First-principles data

1. Cs₂LiAlAs₂ (cesium lithium aluminum arsenide) (space group Ibam, No. 72), (010) surface plane: r²SCAN+rVV10 surface energy γ 0.17 J/m^2
2. Hf-Ta-Ru compound HfTaRu₂ (space group Fm3̄m, No. 225), (331) surface plane: DFT (r2SCAN) electron work function 3.89 eV
3. Sc-Hf-Cu-Al compound ScHfCuAl₃ (space group R3̄m, No. 166): DFT (r2SCAN) compression modulus 115 GPa
4. Ag4Cd2Al3 (space group R3m): DFT (r2SCAN) modulus of rigidity (G) 38 GPa, E-modulus 101 GPa
5. K₂W₆Se₃S₃ (space group P3̄, No. 147): r²SCAN+rVV10 modulus of rigidity (G) 25 GPa, E-modulus 64 GPa
6. Mn₃Fe₂Ge₃ (manganese iron germanide) (space group P6₃/mcm, No. 193): DFT (r2SCAN) compression modulus 113 GPa
7. Ba2BiV3O11 (space group P21/c), neutral O vacancy: DFT (r2SCAN) total magnetic moment change ΔM upon vacancy formation 2 Bohr magnetons
8. CuMg₈Ni₁₅O₂₄ (copper magnesium nickel oxide) (space group Cm, No. 8): r²SCAN+U (remark: the magnetic order is undecided) net spin moment 0.02 μB/atom
9. HfV₁₁O₁₈ (hafnium vanadium oxide) (space group P1, No. 1): DFT (r2SCAN) E_form -2.73 eV per atom
10. Mg₁₆Zn₁₆Te₃₁S (space group Cmm2, No. 35): HSEsol E_form -0.79 eV per atom
11. Na₂₂Sb₇S₃₁ (space group P2, No. 3): DFT (r2SCAN) calculated density 2.64 g cm⁻³, energy relative to competing phases 20 meV/atom, atomization energy per atom 3.11 eV per atom
12. CsAlF₄ (cesium aluminum fluoride) (space group P4/mbm, No. 127): G0W0@r²SCAN minimum direct gap from r²SCAN-based G₀W₀ 12.34 eV, energy of the minimum direct gap above E_g in r²SCAN-based G₀W₀ 0.21 eV
13. Zn₄In₃Al₃Sb₂N₁₂ (space group P1, No. 1): r²SCAN+rVV10 calculated density 5.98 g cm⁻³, energy relative to competing phases 47 meV/atom, atomization energy per atom 4.16 eV per atom
14. Ni-Pt-Be compound NiPtBe₂ (space group Fm3̄m, No. 225), (111) surface plane, spin-restricted: DFT (r2SCAN) surface energy γ 2.37 J/m^2
15. Bi2SiO5 (space group Cmc21), (310) surface: the study of adsorption in HSE06 (starting from r²SCAN's structures) adsorption energy E_ads of CO calculated with the HSE06 hybrid functional -0.14 eV
16. Ir-Pt-Sn compound IrPt₃Sn₄ (space group P3̄m1, No. 164): DFT (r2SCAN) volume per atom 20.1 Å³ per atom